Formula  Space group  System  Theory  Remark  Result
clean Mo(110) surface  -  Mo atom (in ClMoO; bonded to O and Cl, and to 3 Mo of the surface) of reacted MoOCl4 (split into ClMoO (on Mo) and 3 × Cl (on Mo)), adsorption density 0.89 nm⁻²  r2SCAN on r2SCAN+rVV10 geometries  other products may be lower  Bader charge on Mo in the ground state 0.57 e; Bader charge of Mo with the core hole (hole charge included) 0.24 e; extra electrons in the adsorbate's Bader volumes with the core hole relative to the ground state (overestimate of charge transfer) 1.26
PtAl2  Fm-3m  F trapped at a vacancy of Al, F next to 2 Al, one Pt atom moved from its own site to a site of Al  PBEsol on rescaled r2SCAN geometries  not checked against measurements; a lower, broken-up form of the interstitial isn't counted  interstitial F–vacancy binding energy without zero-point correction (positive = attractive) 1.16 eV; trapping energy of interstitial fluorine at the vacancy (positive if trapping is favourable, including r2SCAN zero-point energy) 1.17 eV
Cl at the coincidence interface of Cu(111) with Al-terminated wurtzite AlN(0001)  -  one solute atom per 0.72 nm², matched at 13:9 surface cells, rotated by 13.9°, AlN strained by -2.2% and -2.2%  PBEsol  not checked against measurements; an idealized interface, with no sites tried inside the AlN  minimum segregation energy over all sites, relative to a substitutional site in bulk Cu (negative if bound) -1.59 eV
otherwise H-terminated 4H-SiC(0001) with bilayer steps  -  reaction H2(g) + Cl* → H* + HCl(g) (exchange with a surface group; the two bonds swap partners) at a surface C atom at a step's edge, H on an adjacent C, 2.62 nm² surface cell  rev-vdW-DF2//r2SCAN+rVV10  not checked against measurements; other bonds change too  energy barrier measured from the adsorbed state 2.43 eV; apparent activation energy (TS relative to the separated reactants) 2.36 eV; reverse barrier height with respect to the products in their adsorbed state 3.62 eV
Al-N cleavage by HCl(aq) in a model of AlN in alkali (cluster: [Al(OH)3-NH2]⁻)  -  reactants plus 3 explicit H2O, preformed etchant complex conc. 1 M, incoming group attaches to the metal first  ωB97M-V/SMD//B3LYP-D4  this method missed its lab check; the change with temperature is unreliable; the metal has fewer neighbors than in many solids, so may react far more easily than its film; the metal may hold too few waters; ωB97M-V's barriers on metals are below measured ones  free energy of activation ΔG_act (80 °C, max. rise from reactants or any prior minimum) 39.5 kJ/mol; log10 of the pseudo-first-order Eyring rate constant per bond in s⁻¹ at 80 °C and 1 mol/L preassociated etchant 7.0
*Al(C2H5)Br → *AlBr + *C2H5 on the Al-terminated (110) facet of Al3Ti  -  -  rev-vdW-DF2  this method missed its lab check; the top lies below the separated reactants or products  energy barrier for the surface reaction from the adsorbed initial state 0.42 eV
near-interface O vacancy with added NH, for a-HfO2 on a-InGaZn4O7  -  in the amorphous HfO2, 0.2 Å away from interface 1  TASK  one site in one model; shallow levels aren't counted; the passivant doesn't stay bonded at the defect; includes a wider rearrangement of the stack  most stable defect charge state with the Fermi energy at the amorphous InGaZn4O7 valence-band edge 3 e; charge state of lowest formation energy at the conduction band minimum of amorphous InGaZn4O7 0.00 e
Zn grown pseudomorphically on Au(100)  -  2-monolayer film  r2SCAN+rVV10  -  work function (WF) 3.99 eV; d_min(first layer–Au_sub) 2.70 Å; Bader charge q per atom, first atomic layer 0.30 e; surface-layer spin moment per atom, magnitude, from Hirshfeld analysis 0.00 μB